Compound	System	Functional	Remark	Result
gaseous SiCl2(OiPr)	name: dichloro(isopropoxo)silicon	ωB97M-V without VV10//ωB97X-D3(BJ)	not checked against measurements	electronic contribution to the mean static polarizability 14.5 Å3
gas-phase dissociation c-C4H6F2⁺ → C4H6F (SMILES F[C]1CCC1) + F⁺	parent molecule: 1,1-difluorocyclobutane	ωB97M-V//ωB97X-D3(BJ)	not checked against measurements	D(0 K) 12.59 eV
N on O's site in amorphous In-Ga oxide (In:Ga = 1:5)	at an O site originally bonded to Ga at 1.82 Å, Ga at 1.85 Å, In at 2.13 Å	HSE	a learned potential made the glass; not checked against measurements, and a related check on crystals missed; a single hole may be bound too weakly; one site in one model	effective U parameter (correlation energy) 0.48 eV
silicon (space group Fd-3m) with a substitutional germanium concentration of 1.5×10²¹ atoms/cm³ (3.12 at.%)	regularly spaced neutral dopants, constrained to the pristine r2SCAN cell, no SO coupling	r²SCAN	not checked against measurements	cell volume times rms matrix element of the dopant potential between conduction states separated by 1.15 Å⁻¹ and lying 0.13 eV from the band edge 12 eV Å³
amorphous Al2O3 with 7.2 F/nm²	top Al atom (originally bonded to 2 O and 2 F) carrying 2 HCOO (the surface has 2 F fewer), in-plane supercell area: 1.11 nm2	r2SCAN+rVV10	a state may be metastable; one patch of a glass that a learned potential made; the surface is metastable, as it has a lower form	atoms-in-molecules (AIM) Bader charge of Al 2.60 e; Q_Bader(ligands, total) -1.74 e; Δz(Al), outward positive 0.39 Å; shortest Al–surface bond length 1.74 Å; number of remaining Al–surface bonds 2
bare Mo(110) surface	reaction Mo(NtBu)2(NMe2)2 → Mo(NtBu)2(NMe2)* + NMe2* (Mo(NtBu)2(NMe2)2 = bis(tert-butylimido)bis(dimethylamido)molybdenum) at a full inhibitor layer of butanal (bound by butanal → C4H7O* + ½ H2; 5.9 per nm²), less one molecule per cell,, 1.54 nm² periodic slab model	rev-vdW-DF2//r2SCAN+rVV10	not checked against measurements; a structure isn't fully relaxed; from a constrained structure, not a true saddle	ETS relative to the separated reactants 4.80 eV; Ea from the adsorbed state 5.43 eV; ΔETS, inhibited minus uninhibited surface, each at its best site 8.81 eV
Si-Si bond oxidation by Br2 in water (silicon cluster model SiH2(SiH3)-SiH3)	3 additional explicit water molecules, 1 M etchant, single-step oxidation	r2SCAN-D4/SMD//B3LYP-D4	this method missed its lab check; a lower path may exist	effective activation Gibbs energy at 25 °C (maximum rise above the lowest preceding minimum, reactants included) 51.8 kJ mol⁻¹; log₁₀(k_TST/s⁻¹) per bond (25 °C, [etchant] = 1 M) 3.7
β-ZrF4(-111)	reaction Zr* + 4 F* + Ga(NMe2)3(g) → Zr vacancy + ZrF3(NMe2)(g) + GaF(NMe2)2(g) at a top Zr atom (originally bonded to 6 F), 1.80 nm² cell	r2SCAN+rVV10	this method missed its lab check on which materials etch	overall reaction energy per atom removed 3.14 eV